crystal  case  method  result
the reactant complex of the gas-phase oxidative addition Rh(Me-amd)(CO)2 + HI → RhH(Me-amd)I(CO)2  singlet; Me-amd: N,N'-dimethylacetamidinate  ωB97X-D3(BJ)  I-H internuclear distance for the bond broken in going from reactants to products 1.69 Å; MBO(I–H) for the bond broken during the reaction 0.78; distance between the Rh and I atoms that become bonded in the reaction 3.59 Å; Mayer bond order of the Rh–I bond formed in the reaction 0.17; distance between the Rh and H atoms that become bonded in the reaction 1.92 Å; Mayer bond order of the Rh–H bond formed in the reaction 0.17
gas-phase oxidative addition NbHCp2 + HI → NbH2Cp2I  -  ωB97X-D3(BJ)  iodine–hydrogen distance across the broken bond in the product 2.66 Å; MBO(I···H) for the cleaved bond in the product 0.00; new Nb–I bond length in the product 2.84 Å; MBO(Nb–I) for the new bond in the product 0.96; new Nb–H bond length in the product 1.72 Å; MBO(Nb–H) for the new bond in the product 0.84
Pt(CH3)2(CO)···HI precursor complex on the gas-phase oxidative-addition pathway to PtH(CH3)2I(CO)  spin multiplicity 1  ωB97X-D3(BJ)  I-H internuclear distance for the bond broken in going from reactants to products 1.61 Å; MBO(I–H) for the bond broken during the reaction 0.96; distance between the Pt and I atoms that become bonded in the reaction 2.67 Å; Mayer bond order of the Pt–I bond formed in the reaction 0.39; distance between the Pt and H atoms that become bonded in the reaction 3.30 Å; Mayer bond order of the Pt–H bond formed in the reaction 0.00